Calculations on MgSc2Fe in P4/mmm with revTPSS yield a density of states within about 0.2 eV of the Fermi energy of 0.399 states/eV per atom.
With HSE, we obtain for Al1 Mg1 in C2/m, no. 12 (same cell size and shape as MgGa) a density of states within about 0.2 eV of the Fermi energy of 0.395 states/eV per atom.